DFT results

| Formula | System | Method | Remark | Oxygen-17 quadrupolar coupling C_Q [MHz] |
|---|---|---|---|---|
| amorphous InGaZnO4 generated with a cooling rate of 3 K/ps | O atom (bonded to 2 In and 1 Ga at 1.84 to 2.11 Å), non-defective cell, melt-quench realization 3 | r2SCAN with semicore states | such values missed their lab check; a learned potential made the glass | 5.98 |